Computed values

V2TaSn [Cmcm, orthorhombic], biaxially strained by -2.25% in the (001) plane, cell otherwise fixed by DFT-PBEsol (remark: without LO-TO splitting) -> highest phonon wavenumber at q = 0 (without LO–TO splitting) 318 cm⁻¹
ScCuSi [P63/mmc] by DFT (r2SCAN) (remark: without LO-TO splitting) -> highest phonon wavenumber at q = 0 (without LO–TO splitting) 364 cm⁻¹
NiGe2 [Pnnm] by DFT (LDA) -> mean density of states in a window of roughly ±0.2 eV centred on EF 0.365 states/eV per atom
CaCu3Ge [P4mm] by PET-OMat-S (machine-learned potential) -> lowest zone-center optical phonon frequency (negative if imaginary) 50.44 cm⁻¹
MgZnO2 [R3m] by DFT-PBEsol -> a-axis length 3.234 Å, unit cell dimension c 15.71 Å, crystal density 4.260 g cm⁻³, mean nearest-neighbour distance 1.969 Å, distance from magnesium to the closest atom in its first coordination shell 1.965 Å, longest Mg bond length in the first coordination shell 1.977 Å
BGa3P3Sb [P3m1, trigonal] by DFT (r2SCAN) -> crystal density 4.523 g cm⁻³, mean nearest-neighbour distance 2.263 Å, a-axis length 3.797 Å, unit cell dimension c 12.78 Å, avg. NN distance at the B site (4 neighbors) 2.201 Å
Ba4O3 [P-43m, cubic], biaxially strained by +3.6% in the (111) plane, cell otherwise fixed by MACE-MPA-0 (machine-learned potential) (remark: without LO-TO splitting) -> highest phonon wavenumber at q = 0 (without LO–TO splitting) 281 cm⁻¹
TaNb3AsP3 [Pmm2] by HISS+SOC -> computed bandgap 0.00 eV
ZrTiGe [I4/mmm] by TPSS -> mean density of states in a window of roughly ±0.2 eV centred on EF 0.925 states/eV per atom, relative energy E_rel (reference: P-62m structure) 22.96 meV atom⁻¹
Sn2SeS3 [R-3m], +1.2% biaxial strain in the (0001) plane by DFT-PBEsol -> E(ε) − E(0) 1.826 meV atom⁻¹, ⟨σ∥⟩ (tension positive) 0.995 GPa
LuBiO3 [R-3, rhombohedral], at a pressure of 6 GPa by DFT-PBEsol -> εs 24.3
CGe2Si2 [Imm2, orthorhombic] by PET-OMAD-S (machine-learned potential) -> lowest zone-center optical phonon frequency (negative if imaginary) 70.10 cm⁻¹
Sr5BaO6 [C2/m, monoclinic] by DFT (LDA) (remark: doubtful) -> effective mass of electrons 0.50 mₑ
Ca2SCl2 [P-3m1] by PBE0 -> computed bandgap 5.59 eV
LuCoC2 [Amm2, orthorhombic], applied [001]–[010] shear of +1.5% by DFT (r2SCAN) (remark: doubtful) -> mean carrier speed at the Fermi energy 2.519 10⁵ m/s
Zn3Se2Te [P3m1, trigonal] by PET-OMat-S (machine-learned potential) -> elastic stiffness c44 21.07 GPa, Poisson's ratio (Hill) 0.288, longitudinal sound velocity vl (polycrystalline) 3.971 km/s, transverse elastic wave velocity in the polycrystal 2.166 km/s, θD from elastic constants 244.0 K
Ba4BiTaO8 [Cmmm, orthorhombic] by DFT (r2SCAN) -> crystal density 7.128 g cm⁻³, mean nearest-neighbour distance 2.233 Å, a-axis length 6.038 Å, b lattice parameter 13.48 Å, unit cell dimension c 6.112 Å, avg. NN distance at the Ta site (6 neighbors) 1.995 Å
GaNbO4 [I-4, tetragonal], uniaxial strain ∥ [110]: +1% by DFT-PBEsol -> εs 4.3
Ba2SCl2 [P-3m1, trigonal] by r²SCAN+D3(BJ) (remark: without LO-TO splitting) -> highest phonon wavenumber at q = 0 (without LO–TO splitting) 194 cm⁻¹
NbRhSb [F-43m, cubic] by AM05 -> computed bandgap 0.00 eV
CaZn3SeTeS2 [Pmm2, orthorhombic] by GLLB-SC -> computed bandgap 2.14 eV
ScGaF6 [R-3, rhombohedral] by PET-MAD-S 1.6 (machine-learned potential) -> lowest zone-center optical phonon frequency (negative if imaginary) 102.0 cm⁻¹
W3Rh [Pm-3n, cubic] by SevenNet-0 (machine-learned potential) (remark: without LO-TO splitting) -> highest phonon wavenumber at q = 0 (without LO–TO splitting) 226 cm⁻¹
Sr2AuN [R-3m, rhombohedral] by hybrid DFT (HSE06) -> computed bandgap 1.23 eV